Simulation summary

According to DD-PBE0 on HSE06 geometries, the Si–N complex (Si_Ge–N_Ge) in diamond-cubic germanium (at the measured lattice, charge 0, spin 1/2, about Cs symmetry, nucleus: Ge with 3 Ge at 2.44 to 2.45 Å, with the most spin) (remark: the isotropic part lacks core polarization) has an isotropic ⁷³Ge hyperfine constant of -120 MHz and a b(⁷³Ge) (hyperfine tensor with A∥ = a + 2b) of -19.3 MHz. At the PBEsol on HSE06 geometries level, the F–Al complex (F_O–Al_Ge) in α-quartz germanium dioxide (space group P3₁21) (charge +1, spin 1/2, about C1 symmetry, nucleus: Ge with 4 O at 1.73 to 1.74 Å, 3.54 Å from the atom with the most spin) (remark: HSE06, which gave the structure, may spread the hole too far; the isotropic part lacks core polarization) shows an isotropic ⁷³Ge hyperfine constant of 2.61 MHz and a b(⁷³Ge) (hyperfine tensor with A∥ = a + 2b) of -0.05 MHz. According to r2SCAN on HSE06 geometries, P on Ge's site next to Sb on Si's site in zinc-blende SiGe (space group F-43m) (an ordered alloy, charge +1, spin 1/2, about C3v symmetry, nucleus: Ge with 3 Si at 2.38 to 2.39 Å and 1 Sb at 2.61 Å, 4.43 Å from the atom with the most spin, mean of 3 alike) (remark: the isotropic part lacks core polarization) has an isotropic ⁷³Ge hyperfine constant of -2.84 MHz and a b(⁷³Ge) (hyperfine tensor with A∥ = a + 2b) of -1.72 MHz.